Crystal  Symmetry  Case  Theory  Remark  ΔH_f [eV/atom]
ordered In₀.₅Ga₀.₅Se₀.₅Te₀.₅  R3m  -  PBE+D3  doubtful: it includes the strain energy of another functional's geometry  -0.46
wolframite-type InO₄Ta  -  -  r2SCAN+rVV10  -  -2.68
Ga2AlInO6  R3  -  PBE  doubtful: it includes the strain energy of another functional's geometry  -1.97
P₂S₆TiV  C2  -  LDA  doubtful: it includes the strain energy of another functional's geometry  -0.81
GaIn₂N₆Sc₃  C2/m  -  PBE  -  -0.75
ordered Rb₀.₇₅Na₀.₂₅F  Pm-3m  -  AM05  -  -2.79
ordered Si₀.₅Sn₀.₅  P3m1  -  PBE  -  0.21
ordered Hf₀.₂₅Zr₀.₇₅SnS₄  P2/m  -  rSCAN  doubtful: it includes the strain energy of another functional's geometry  -1.11
ordered SnS₀.₅Se₁.₅  Pm  two-dimensional (2D) nanosheet, 1L nanosheet  PBEsol+D3  doubtful: it includes the strain energy of another functional's geometry  -0.31
C₄Mo₃Si₂Ti₃  P3m1  -  PBE  doubtful: it includes the strain energy of another functional's geometry  -0.50
Se₄SnTi  P2₁/m  -  PBE+D3(BJ)  -  -0.71
ordered AlP₀.₂₅As₀.₇₅  Cm  -  r2SCAN  -  -0.65